We ran DFT-r2SCAN on PtSiSm (I4<sub>1</sub>md) and found that its interband ε<sub>2</sub> at 0.5 eV is 54, its interband ε<sub>2</sub> at 0.75 eV is 46, its interband ε<sub>2</sub> at 1 eV is 34, its interband ε<sub>2</sub> at 1.25 eV is 22, its interband ε<sub>2</sub> at 1.5 eV is 20 and its interband ε<sub>2</sub> at 2 eV is 12.

When CoNiIrGa (F-43m) is calculated with DFT-r2SCAN, the cell volume per atom is 12 Å^3/atom.

When CoNbNiZn (F-43m) is calculated with DFT-r2SCAN, the DOS(E<sub>F</sub>) is 0.18 per eV per atom.

We ran r²SCAN+rVV10 on orthorhombic CuFrTe3U (Cmcm, orthorhombic) and found that its c-axis electron effective mass is 1.6 m_e and its a-axis electron effective mass is 1.8 m_e.